Computed values

## Hf2Zr2CN3 (Pmmm)
DFT (r2SCAN) results
volume: 12.0 Å³/atom

## Ga2AlAs3 (I-4m2), +2% equibiaxial strain in (001), other strain components zero
PET-OMAD-S (machine-learned potential) results
energy relative to the unstrained cell: 7.897 meV/atom
mean in-plane stress, positive in tension: 2.653 GPa

## Ba2PdSe (R-3m)
MACE-MPA-0 (machine-learned potential) results
shear modulus (Hill average): 16.52 GPa
Young's modulus (Hill average): 42.32 GPa
elastic constant C11: 53.28 GPa
elastic constant C12: 19.41 GPa
elastic constant C13: 21.60 GPa
elastic constant C33: 57.98 GPa

## ZrScV10 (C2/m)
MS1 results
remark: doubtful: it includes the strain energy of another functional's geometry
energy of formation: 0.19 eV/atom

## HfGaZn (Imma)
DFT (PBEsol) results
bulk modulus: 129 GPa

## TaMoZnPt (Pmmm)
DFT (PBEsol) results
remark: without LO-TO splitting
top optical phonon: 238 cm-1

## In2GaAlP4 (Cm), -2.4% biaxial strain in the (100) plane
DFT (r2SCAN) results
longest distance from In to its first shell of neighbours: 2.548 Å
strain normal to the (100) plane: 1.302 %

## TiRuGa (Imma)
DFT (r2SCAN) results
density of states within about 0.2 eV of the Fermi level: 1.064 states/eV per atom
Drude plasma energy (mean over directions): 3.519 eV
resistivity times mean free path, ρλ (mean over directions): 10.61 10⁻¹⁶ Ω m²